Crystal, Theory, Remark, Interface separation energy [J/m2], Work of adhesion (capped at twice the metal surface energy) [J/m2], Young–Dupré contact angle [degrees]
Sn(100)/Sr-ended SrZrO3(101), r²SCAN+rVV10, this method failed a lab check: a work of adhesion's change between two substrates, 0.64, 0.64, 86